With HSE06 hybrid DFT, we obtain for a neutral vacancy on the gallium sublattice (site 1 of 6) in triclinic AlGa<sub>3</sub>N<sub>2</sub>Sb<sub>2</sub> (space group P1) (pure-element reservoirs, 32-atom supercell) (remark: doubtful: it includes the strain energy of another functional's geometry) an E<sub>form</sub> of 0.9 eV.

With r2SCAN+SOC, we obtain for tetragonal Al<sub>4</sub>Ni<sub>3</sub>Pt (space group I4/mmm) a DOS within ~0.4 eV of E<sub>F</sub> of 0.416 states/eV per atom.

With vdW-DF-cx, we obtain for a ruthenium-for-indium substitution in delafossite copper indium oxide (space group R-3m) (1 in every 7 substituted) a total magnetic moment per cell of 1.039 Bohr magnetons and a largest atomic spin magnetic moment of 0.816 Bohr magnetons.

Calculations on Cs2CuAgO2 (space group Fmmm) with r2SCAN+D3(BJ) yield an average volume per atom of 25 Å³/atom.

With DFT (PBEsol), we obtain for the (100) surface of BaWFeP2 (space group I-4m2) (5.8 Å film) a calculated E<sub>gap</sub> of 0.0 eV.

Calculations on an indium-for-aluminum substitution in tetragonal AlZn<sub>3</sub> (space group I4/mmm) (1 in every 8 substituted) with r2SCAN meta-GGA yield an energy of substitution of 0.4 eV.

With BEEF-vdW, we obtain for a neutral yttrium antisite on the palladium site (4-fold site) in tetragonal Ga<sub>4</sub>CuPd<sub>3</sub>Y<sub>2</sub> (space group P-4m2) (30-atom supercell) a DOS within ~0.4 eV of E<sub>F</sub> of 0.547 states/eV per atom.

With r2SCAN+rVV10, we obtain for orthorhombic Sn<sub>3</sub>Pb<sub>5</sub>S<sub>4</sub>Se<sub>4</sub> (space group Pmm2) a heat of formation of -0.6 eV/atom.

With PET-OMat-S (machine-learned potential), we obtain for orthorhombic SnCaBa (001) (space group Pnma) (14.3 Å thick film) a surface formation energy of 0.5 J m-2.

Calculations on tetragonal MnK<sub>2</sub>Cl<sub>4</sub>Br<sub>2</sub> (space group I4/mmm) with TM yield a total magnetic moment per atom of 0.3 Bohr magnetons per atom.

With r2SCAN+D3(BJ), we obtain for a neutral vacancy on the oxygen sublattice in tetragonal Cd<sub>2</sub>OTe (space group I-42d) (pure-element reservoirs, 32-atom supercell) an E<sub>form</sub> of 3.1 eV.

With r2SCAN meta-GGA, we obtain for monoclinic ZnSb<sub>2</sub> (001) (space group P2<sub>1</sub>/c) (12.9 Å thick film) a valence band maximum below the vacuum level of 5.0 eV.

Calculations on orthorhombic sodium nickel dioxide (100) (space group Pmmn) (7.0 Å thick film) with r2SCAN meta-GGA yield a total magnetic moment per atom of 0.4 Bohr magnetons per atom.

With DFT-LDA, we obtain for monoclinic Pt<sub>3</sub>Rh<sub>2</sub>Cr (space group Cm) a DOS within ~0.4 eV of E<sub>F</sub> of 1.347 states/eV per atom and a largest atomic spin magnetic moment of 0.001 Bohr magnetons.

With DFT (PBEsol), we obtain for a nitrogen-for-oxygen substitution in monoclinic Sn<sub>2</sub>OF<sub>5</sub> (space group C2/m) (1 in every 4 substituted) (remark: doubtful) a total magnetic moment per cell of 0.154 Bohr magnetons and a largest atomic spin magnetic moment of 0.024 Bohr magnetons.

With r2SCAN meta-GGA, we obtain for tetragonal CuNi<sub>3</sub> (110) (space group P4/mmm) (8.7 Å thick film) an E<sub>vac</sub> − E<sub>F</sub> of 4.8 eV.

With HSE06 hybrid DFT, we obtain for tetragonal Cu<sub>5</sub>Ta (110) (space group P4/mmm) (3.8 Å thick film) (remark: doubtful: it includes the strain energy of another functional's geometry) a surface formation energy of 1.7 J m-2.

Calculations on tetragonal AgNiCaGe (100) (space group P4/nmm) (9.8 Å thick film) with DFT (PBEsol) yield a DOS within ~0.2 eV of E<sub>F</sub> of 0.554 states/eV per atom.

With DFT (PBEsol), we obtain for tetragonal CuSr<sub>2</sub> (101) (space group I4/mcm) (12.9 Å thick film) an E<sub>vac</sub> − E<sub>F</sub> of 2.6 eV.

With r2SCAN meta-GGA, we obtain for the (11-20) surface of CaLaAsSe (space group R3m) (12.8 Å film) a surface formation energy of 1.0 J m-2.

Calculations on orthorhombic Cu<sub>4</sub>Pt<sub>2</sub>Co (space group Immm) with DFT (PBEsol) (remark: without LO-TO splitting) yield an ω<sub>max</sub>(Γ) of 250 cm^-1.

With PET-OMat-S (machine-learned potential), we obtain for Hf2NiGeSi (space group C2/m) a heat of formation of -0.8 eV/atom.

With r2SCAN+SOC, we obtain for tetragonal Zn<sub>3</sub>PtBa (space group I4mm) a DOS within ~0.4 eV of E<sub>F</sub> of 0.482 states/eV per atom.

Calculations on a tellurium-for-arsenic substitution in trigonal Ga<sub>2</sub>In<sub>2</sub>AsSb<sub>3</sub> (space group P3m1) (1 in every 4 substituted) with r2SCAN meta-GGA yield an a-axis length of 4.454 Å, a length of lattice vector c of 14.52 Å and a per-atom volume change ΔV/V<sub>0</sub> of 2.233 %.

Calculations on orthorhombic La<sub>3</sub>Si<sub>2</sub>CO<sub>9</sub>F<sub>3</sub> (space group Amm2) with DFT (PBEsol) yield a heat of formation of -3.0 eV/atom.

Calculations on hexagonal PdPtMg<sub>4</sub>Ge<sub>2</sub> (11-20) (space group P-6m2) (10.9 Å thick film) with MS-B86bl yield an E<sub>vac</sub> − E<sub>F</sub> of 4.0 eV.

Calculations on orthorhombic AgCa<sub>2</sub>N (001) (space group Cmcm) (7.3 Å thick film) with HSE06 hybrid DFT yield an E<sub>vac</sub> − E<sub>F</sub> of 2.5 eV.

Calculations on the (100) surface of SrO2 (space group Immm) (10.5 Å film) with HISS yield a calculated E<sub>gap</sub> of 4.1 eV.

Calculations on a sodium-for-calcium substitution in tetragonal Ga<sub>4</sub>CuPt<sub>3</sub>Ca<sub>2</sub> (space group P-4m2) (1 in every 8 substituted) with DFT (PBEsol) yield an energy of substitution of 1.6 eV.

Calculations on orthorhombic GaNiAg<sub>2</sub>F<sub>8</sub> (space group Cmmm) with HSE06 hybrid DFT yield a largest atomic spin magnetic moment of 1.696 Bohr magnetons.

With r2SCAN+rVV10, we obtain for orthorhombic InNiMg (space group Pnma) a DOS within ~0.4 eV of E<sub>F</sub> of 0.454 states/eV per atom.

Calculations on MnIr5 (space group P2/m) with AM05 yield a total magnetic moment per atom of 0.3 Bohr magnetons per atom.